Computed values

| Formula | Space group | Case | Functional | Remark | Cleavage energy [J/m²] |
|---|---|---|---|---|---|
| tin mercury selenide SnHgSe2 | R3m, no. 160 | atomically thin sheet, 2L | SevenNet-l3i5+D3(BJ) (machine-learned potential) | - | 0.38 |
| copper(II) tetracyanidoborate (CuB2C8N8) | C2/m, no. 12 | atomically thin sheet, 2L | r2SCAN+D3(BJ)-ATM | - | 0.40 |
| Ga2SeTe | C2/m, no. 12 | atomically thin sheet, 1-layer | rVV10 | - | 0.31 |
| GeSSe3Zr | Cmc21, no. 36 | atomically thin sheet, 1-layer | PET-OMat-S+D3(BJ) (machine-learned potential) | - | 0.43 |
| tantalum molybdenum rhenium sulfide TaMo3ReS10 | Cm, no. 8 | atomically thin sheet, 2L | rVV10 | - | 0.48 |
| Mg-Zn-Bi compound MgZnBi | C2/m, no. 12 | atomically thin sheet, 3L | rVV10 | - | 0.53 |
| At2Cd | P-3m1, no. 164 | atomically thin sheet, 3L | rev-vdW-DF2 | - | 0.22 |
| AsSBr | P21/m | sheet, 1 layer | r2SCAN+D3(BJ) | - | 0.23 |
| UB2O6 | C2/c | sheet, 2 layers | MACE-MPA-0+D3(BJ) (machine-learned potential) | - | 0.40 |
| Hf2ZrS4Te2 | C2/m | sheet, 1 layer | HSE06+D3 | - | 0.23 |
| HfSSe3Ti | Pm, no. 6 | atomically thin sheet, 2L | rVV10 | - | 0.43 |
| SiTe3Y | P-31m, no. 162 | atomically thin sheet, 1-layer | rVV10 | - | 0.34 |
| BiCO3 | R-3m, no. 166 | atomically thin sheet, 1-layer | HSE06+D3 | - | 0.26 |
| NbW2MoS8 | Pm | sheet, 1 layer | rVV10 | - | 0.50 |
| TlCuSe | P4/nmm | sheet, 2 layers | r2SCAN+rVV10 | - | 0.44 |
| AsSe2 | C2/m, no. 12 | atomically thin sheet, 3L | rVV10 | - | 0.43 |
| ClCuSe2 | P21/c, no. 14 | atomically thin sheet, 3L | PET-OMat-S+D3(BJ) (machine-learned potential) | - | 0.39 |
| HfS4Se2Sn2 | C2/m, no. 12 | atomically thin sheet, 1-layer | rVV10 | - | 0.35 |
| gold cobalt fluoride AuCoF6 | P-1, no. 2 | atomically thin sheet, 1-layer | rVV10 | - | 0.38 |
| cadmium tin bromide Cd2SnBr6 | C2/m, no. 12 | atomically thin sheet, 2L | rVV10 | - | 0.25 |
| hafnium tin selenide Hf3SnSe8 | P2/m, no. 10 | atomically thin sheet, 1-layer | SCAN+rVV10 | - | 0.25 |
| CaGe2As2 | R-3m | sheet, 2 layers | r2SCAN+rVV10 | - | 0.81 |
| BrSbTe | P3m1, no. 156 | atomically thin sheet, 2L | r2SCAN+D3(BJ) | - | 0.34 |
| Sn2Te3 | R-3m | sheet, 2 layers | r2SCAN+rVV10 | doubtful | 0.34 |
| lead manganese bromide PbMnBr4 | P2/m, no. 10 | atomically thin sheet, 3L | rVV10 | - | 0.26 |
| CaPS3 | R-3 | sheet, 3 layers | r2SCAN+D3(BJ) | - | 0.26 |
| AsClTe | P63mc, no. 186 | atomically thin sheet, 1-layer | rVV10 | - | 0.47 |
| HfSeTe | Cm, no. 8 | atomically thin sheet, 1-layer | r2SCAN+D3(BJ) | - | 0.32 |
| β-technetium(III) chloride | - | atomically thin sheet, 1-layer | r2SCAN+D3(BJ) | - | 0.24 |
| Hf2PtSe4Te2 | Cm, no. 8 | atomically thin sheet, 1-layer | HSE06+D3 | - | 0.27 |
| platinum(IV) sulfide (PtS2) | P63mc, no. 186 | atomically thin sheet, 4L | r2SCAN+D3(BJ) | - | 0.43 |
| Al2Mg2S2Se3 | P-3m1, no. 164 | atomically thin sheet, 1-layer | DFT (LDA) | - | 0.14 |